optB88-vdW on rev-vdW-DF2 geometries predicts that an ordered monolayer of the thiol C4H10S (R-SH → RS* + ½ H2, R = butyl) on adsorbate-free TiC(100) (5.36 molecules per nm², 1 per cell) (remark: not checked against measurements) has a ΔE_rxn per molecule (vs uncoated surface + gas, negative if favourable) of -1.03 eV.
r²SCAN predicts that the P-vacancy pair (P_{Ge}–V_{Ge}) in alpha-quartz GeO2 (in its lowest form at each charge) (remark: depends on the cell's size; not checked against measurements) has a relaxation volume ΔV_rel of the -1 charge state, Fermi energy at the valence band edge of -36.4 Å³, a defect relaxation volume in charge state -1 at EF = E_CBM of -43.1 Å³, a rate of change of the formation energy with equibiaxial tensile strain in (001), charge -1, Fermi level at the top of the valence band of 167 meV/%, a strain derivative of the defect formation energy for uniaxial stress along [100] (tensile strain positive), charge state -1, EF at the VBM, minimum over defect orientations of -40 meV/% and a max ∂E_form/∂ε for [100] uniaxial stress, tension positive, maximum taken over orientations, charge state q = -1, εF = VBM of 146 meV/%.
r²SCAN predicts that an O atom (bonded to 3 Ga; 3.95 Å from the defect) at interstitial H (charge -1; as H on metal; nearest metals In at 1.8 Å, Ga at 1.9 Å, Ga at 2.6 Å, In at 2.7 Å and Ga at 3.2 Å) in amorphous In-Ga oxide (In:Ga = 1:2) (remark: not checked against measurements; a learned potential made the glass; usually not the lowest form at this charge; without the cell's charged background, about 0.2 eV higher per unit of positive charge; with the core hole its sign may differ) has an initial-state O 1s core-level binding energy shift relative to the O average in the defect-free film of 0.21 eV and an initial-state ΔBE(O 1s) vs. the same atom without the defect of -0.13 eV.
PBEsol gives the band of the symmetric Mo-C stretch of C bonded to Co, three Mo and O (mixed with the skeletal bend at C bonded to Co, three Mo and O; one mode per cell) at the reacting site after the step CoCp(CO)2 → Co(C5H5)(CO)* + CO* on bare (110)-oriented Mo (1.1 nm² cell) (remark: such values missed their lab check in r2SCAN+rVV10; the product may have lower forms) an ω_harm of 597 1/cm.
r²SCAN+rVV10 gives the removal of one surface atom as AlF3(g) on AlN(0001) surface precovered with 3/4 ML OH and 1/4 ML H2O atop Al, with 6.0 HF per nm² then adsorbed (1.00 nm² cell) (remark: not checked against measurements; a rebuilt layer, which a real surface needn't reach; an upper bound; the polar slab has an unscreened field; the starting surface has a lower form) an energy of removal at the most favourable site found, using surface ligands where any are needed of 4.61 eV.
r²SCAN molecular dynamics gives the recoil ejection of O from the surface of bare m-ZrO2(-111) surface (kick 25° from the outward normal at a random open azimuth to the O atom, which has 2 O-Zr bonds to the surface and is outermost, 1.33 nm² cell at 0 K, one trajectory after a recoil of 13.18 eV) an upward displacement of the O atom at 58.09 fs of 3.51 Å.
r²SCAN gives bulk InAs (F-43m) in which Hg substitutes for 6.25% of the In (N_Hg = 1.1×10²¹ cm⁻³) (periodic array of neutral dopants, at the undoped r2SCAN+rVV10 lattice, no spin-orbit coupling) (remark: the same calculation in HSE06 missed its lab check) an absorption-edge blueshift of 0.423 eV, an optical m* for p-type carriers of 0.491 m₀ and an unscreened plasma energy ħω_p of 1.77 eV.
HISS gives a N-on-O substitution (N_{O}) in ferroelectric orthorhombic HfO2 (on the O site with 3 Hf neighbours at a mean 2.10 Å, net spin 0 μB at charge +1 and 1 μB at charge 0) (remark: a lower electronic state was found; the carrier changes its orbital on the way; one vibration describes it poorly; from an extrapolated curve; such barriers missed their lab check, and real ones can be far lower) a height of the crossing point above the initial-state minimum in the configuration coordinate diagram, electron capture at q = +1 of 0.01 eV.
DD-PBE0 on HSE06 geometries predicts that the Mn-N pair (Mn_{Ga}–N_{i}) in alpha-GaN (charge -1, spin 2, about Cs symmetry, nucleus: Ga with 4 N at 1.91 to 1.97 Å, 3.26 Å from the atom with the most spin) (remark: the isotropic part lacks core polarization) has an isotropic hf interaction constant a of ⁶⁹Ga of 7.85 MHz and an axial hyperfine coupling constant b of ⁶⁹Ga (with A∥ = a + 2b) of 0.70 MHz.
transition-state theory on ωB97M-V//r²SCAN+rVV10 with a CCSD(T) cluster correction predicts that the reaction O-H* + SbI3 → O-SbI2* + HI (first ligand exchange) on α-cristobalite SiO2(101) with 4.9 single Si-OH groups per nm² (1.63 nm² cell) (remark: r2SCAN+rVV10 missed its lab check on barriers; a higher saddle may lie on the way) has a lg(k/s⁻¹), adsorbed state → TS, at 300 °C of 2.5 and a lg(k/s⁻¹), adsorbed state → TS, at 400 °C of 3.9.
DD-PBE0 predicts that an O vacancy holding two H in amorphous In-Zn oxide (In:Zn = 1:2) (remark: a learned potential made the glass; not checked against measurements) has a standard deviation of the (+2/0) charge transition level over sites of 0.19 eV.
harmonic transition-state theory on optB88-vdW//rev-vdW-DF2 predicts that the O-transfer step from adsorbed CH2C(O)CHC(O)O to the Pt(111) surface, CH2C(O)CHC(O)O* → CH2C(O)CHCO* + O* (remark: the same calculation in rev-vdW-DF2 missed its lab check on barriers) has a log10 k_fwd (s⁻¹) at 200 °C of -0.2, a log10 k_fwd (s⁻¹) at 300 °C of 2.1, a log10 k_fwd (s⁻¹) at 400 °C of 3.7 and a base-10 logarithm of the per-site reverse rate constant in s⁻¹ at 300 °C and unit coverages of 3.6.